{"formula": "gas-phase ligand exchange MoO2(acac)2 + SiH(CH3)3 → MoH(O)2(acac) + Si(CH3)3(OC(CH3)(CHC(CH3)(O)))", "case": "acac: acetylacetonate", "xc": "PBE0-D3(BJ)//ωB97X-D3(BJ)", "remark": "not checked against measurements; part of the path wasn't followed, so the barrier may be higher", "ΔH‡ (298 K, singlet path, vs. separated reactants) [kJ/mol]": 127.0}
{"formula": "gas-phase reaction WCl5 + SiH3OH → W(OSiH3)Cl4 + HCl", "case": "second reactant: a molecular model of a lone silanol, in its smallest model; surface modeled: silica", "xc": "r²SCAN-D4//ωB97X-D3(BJ)", "remark": "not checked against measurements; strong spin-orbit coupling is left out", "enthalpy barrier at 298 K with respect to the free reactants on the doublet potential energy surface [kJ/mol]": -13.1}
{"formula": "bimolecular oxidative-addition reaction between IrH(PF3)3(g) and CH3CH2I(g) producing IrH(C2H5)I(PF3)3(g)", "xc": "PBE0-D3(BJ)//ωB97X-D3(BJ)", "remark": "the same calculation in ωB97M-V missed its lab check on activation energies; backside and radical paths weren't searched", "ΔH‡ (298 K, singlet path, vs. separated reactants) [kJ/mol]": 58.1}
{"formula": "GeH3Cl + AlH3 → GeH4 + AlH2Cl (gas-phase ligand exchange)", "xc": "PW6B95-D3(BJ)//ωB97X-D3(BJ)", "remark": "not checked against measurements", "ΔH‡ (298 K, singlet path, vs. separated reactants) [kJ/mol]": -12.7}
{"formula": "the gas-phase protolysis SiH(N(CH3)2)3 + HCl → SiCl(N(CH3)2)3 + H2", "xc": "r²SCAN-D4//ωB97X-D3(BJ)", "remark": "the same calculation in ωB97M-V missed its lab check on activation energies", "ΔH‡ (298 K, singlet path, vs. separated reactants) [kJ/mol]": 92.9}
{"formula": "gas-phase ligand exchange Mo((CH3)3CN)2(N(CH3)2)2 + SiH2Cl2 → Mo((CH3)3CN)2(N(CH3)2)Cl + SiH2ClN(CH3)2", "xc": "ωB97M-V//ωB97X-D3(BJ)", "remark": "not checked against measurements", "ΔH‡ (298 K, singlet path, vs. separated reactants) [kJ/mol]": -7.0}
{"formula": "gas-phase abstraction from Al(CH3)2Cl by atomic oxygen to form Al(CH2)(CH3)Cl and OH", "xc": "PBE0-D3(BJ)//ωB97X-D3(BJ)", "remark": "the same calculation in ωB97M-V missed its lab check on activation energies; the saddle lies below the separated products", "activation enthalpy at 298 K relative to the separated reactants on the triplet surface [kJ/mol]": -115.0}
{"formula": "the gas-phase ligand exchange HfHF3 + SiH4 → HfH2F2 + SiH3F", "xc": "r²SCAN-D4//ωB97X-D3(BJ)", "remark": "not checked against measurements; the saddle lies below the separated products", "ΔH‡ (298 K, singlet path, vs. separated reactants) [kJ/mol]": 90.2}
{"formula": "MoHCl3 + SiH4 → MoH2Cl2 + SiH3Cl (gas-phase ligand exchange)", "xc": "r²SCAN-D4//ωB97X-D3(BJ)", "remark": "not checked against measurements", "activation enthalpy at 298 K relative to the separated reactants on the triplet surface [kJ/mol]": 84.6}
{"formula": "gas-phase abstraction Rh(EtCp)(chd) + CH3 → Rh(cyclo[C(CH2CH2)CHCHCHCH])(chd) + CH4", "case": "chd: 1,3-cyclohexadiene", "xc": "ωB97M-V//ωB97X-D3(BJ)", "remark": "this method missed its lab check on activation energies", "enthalpy barrier at 298 K with respect to the free reactants on the doublet potential energy surface [kJ/mol]": 53.7}
{"formula": "MoBr4 + CH3OH → Mo(CH3O)Br3 + HBr (gas-phase protonolysis)", "xc": "r²SCAN-D4//ωB97X-D3(BJ)", "remark": "the same calculation in ωB97M-V missed its lab check on activation energies; the saddle lies below the separated products", "activation enthalpy at 298 K relative to the separated reactants on the triplet surface [kJ/mol]": 2.5}
{"formula": "gas-phase reaction Hf(MeCp)2(CH3)2 + Si(OH)(CH3)(OSiH3)2 → Hf(OSi(CH3)(OSiH3)2)(MeCp)2(CH3) + CH4", "case": "second reactant: a molecular model of a silanol beside a methyl; surface modeled: a low-k organosilicate", "xc": "ωB97M-V//ωB97X-D3(BJ)", "remark": "not checked against measurements", "ΔH‡ (298 K, singlet path, vs. separated reactants) [kJ/mol]": 0.0}